Simulation summary

1. bare W(110) surface, surface W atom (bonded to 10 W, and to O of the adsorbate; 0.1 Å above the adsorbate-free surface's top heavy atom) beside intact adsorbed SiMe3(OMe), adsorption density 0.88 nm⁻²: r2SCAN ΔSCF on r2SCAN+rVV10 geometries (remark: its lab check passed, but had no case like this) W 4f7/2 core-electron binding energy (CEBE) from E_F on a scale anchored to one measured line 31.39 eV, W 4f7/2 CLS relative to the substrate component 0.00 eV, initial-state part of BE(W 4f7/2) − BE(substrate W 4f7/2) 0.14 eV, W 4f7/2 XPS shift due to final-state effects, measured from the substrate's own peak -0.14 eV